First-principles data

formula & case & method & remark & core-level C 1s binding-energy shift (relative to C bonded to 3 H and N in gaseous Sb(NMe2)3) [eV] & final-state (screening) part of the C 1s shift (relative to C bonded to 3 H and N in gaseous Sb(NMe2)3) [eV] \\
\hline
low-cristobalite SiO2 (101) facet terminated by single silanols at 4.9/nm² & C atom (in C4H11N2Sb; bonded to 3 H and N; C-N 1.45 Å) of the adsorbed product of the step O-Sb(NMe2)2* + H → O-Sb(NMe2)(NMeCH2)* + H2 (earlier: Sb(NMe2)3 binds at O-H and loses NMe2 as HNMe2), adsorption density 0.61 nm⁻² & r2SCAN ΔSCF on r2SCAN+rVV10 geometries & not checked against measurements; the product may have lower forms; less sure, as electrons probably drifted into a level that the hole pulls down & 0.91 & -0.43 \\